[ωB97M-V//ωB97X-D3(BJ)] gaseous TiCp(OH)3, name: (cyclopentadienyl)trihydroxotitanium: Ti 3d share of the extra electron's orbital in the relaxed anion = 82 %, O 2p share of the extra electron's orbital in the relaxed anion = 5 %, share of the extra electron's orbital in the relaxed anion that lies outside the free atoms' occupied shells = 7 %, root-mean-square radius of the extra electron's orbital in the relaxed anion = 1.2 Å
[LAK on r²SCAN geometries] underdense amorphous InGaZnO4 of density 5.24 g/cm³, H atom (neighbours Ga at 1.63 Å (which has 3 O), Zn at 1.75 Å (3 O); nearest O at 2.68 and 2.74 Å) at interstitial H (charge -1; as H on metal; nearest metals Ga at 1.6 Å, Zn at 1.7 Å, In at 3.3 Å, Ga at 3.4 Å and In at 3.4 Å) (remark: such values missed their lab check, which had only other elements; a learned potential made the glass; usually not the lowest form at this charge): quadrupole coupling C_Q of ²H = 0.056 MHz, field-gradient asymmetry η = 0.74